Simulation summary

When cubic Mn24TiSc4 (I-43m) is calculated with PBE, the formation energy is -0.04 eV/atom.

When tetragonal ordered CaZr0.5Ti0.5O3 (P4/mmm) is calculated with PBE+U (remark: doubtful), the electron effective mass is 0.75 m_e.